Simulation summary

* α-cristobalite SiO₂(101) with 4.9 single Si-OH groups per nm², reaction O-Hf(C5H5)(NMe2)2* + H2O2 → O-Hf(C5H5)(NMe2)(OOH)* + HNMe2 (co-reactant's ligand exchange; following O-H* + HfCp(NMe2)3 → O-Hf(C5H5)(NMe2)2* + HNMe2; the grafted Hf is bonded to one O of the surface), 1.63 nm² cell: RPBE//r2SCAN+rVV10 (remark: not checked against measurements) ΔE_ads before reaction (negative if bound) -0.23 eV, energy of reaction between isolated reactants and isolated products -0.87 eV, ΔE_rxn from the separated reactants to the separated products, at the most favourable site found -1.05 eV, reaction energy ΔE, separated reactants → adsorbed products (before desorption) -0.41 eV, E_des of the gaseous product -0.46 eV
* H/Si(110) surface, H-covered everywhere but the reaction site, reaction H2O(g) → OH* + H* (dissociative adsorption) at two bonded surface atoms (bare Si and bare Si), 1.25 nm² cell: rev-vdW-DF2//r2SCAN+rVV10 (remark: not checked against measurements) ΔE_ads before reaction (negative if bound) -0.84 eV, reaction energy relative to the separated reactants -2.63 eV